Calculated properties

Crystal, Symmetry, System, Method, Strain-induced change in total energy [meV/atom], Average of the two in-plane principal stresses (tension taken as positive) [GPa]
Na2HgO2, I4/mmm, "+2.4% biaxial strain in the (001) plane, other dimensions held", PET-OMat-S (machine-learned potential), 4.495, 1.735